Computed values

one-shot HSE06 on r2SCAN+rVV10 orbitals and geometries gives a Pca2_1 HfO₂ (101) slab in vacuum (8 cation layers) (polar axis c, with 1 HCl taken up on each face per 36 Å² cell) (remark: not checked against measurements; includes the effect of the field from its faces' net charge; it may have no barrier to the lower form; only metastable) a surface excess energy per unit area relative to the parent crystal and gaseous HCl at 0 K, averaged over both sides of 0.740 J m⁻², an E − E_ref (ref.: bulk monoclinic P21/c with isolated HCl at 0 K) of 282.1 meV per cation and an energy of adsorption on the initially bare film, per HCl (negative when energetically favoured) of -2.705 eV.
PBEsol on r2SCAN+rVV10 geometries predicts that a Pca2_1 ZrO₂ (101) slab in vacuum (8 cation layers) (polar axis c, with 3 × (O replaced by NH) on each face per 37 Å² cell, faces named by its polarization as cut) (remark: not checked against measurements; the film left that phase as it relaxed, and what it became depends on the search) has an area-normalized excess energy ΔE/2A (average of both faces, relative to the crystal and free NH₃ and H₂O at 0 K) of 2.757 J m⁻², an E_form referenced to monoclinic P21/c bulk and free molecular NH₃ and H₂O at 0 K of 849.9 meV per cation and a reaction energy relative to the bare film per O replaced by NH, with NH₃ consumed and H₂O released (negative if favorable) of 0.751 eV.
one-shot HSE06 on r2SCAN+rVV10 orbitals and geometries predicts that an unsupported 4-cation-layer Hf₀.₅Zr₀.₅O₂ (1̄01) slab cleaved from the monoclinic P21/c phase (Hf and Zr in alternate planes, bare) (remark: not checked against measurements; the film left that phase as it relaxed, and what it became depends on the search) has a surface excess energy per unit area relative to the parent crystal, averaged over both sides of 1.321 J m⁻² and an energy measured from that of the bulk P21/c monoclinic structure of 722.3 meV per cation.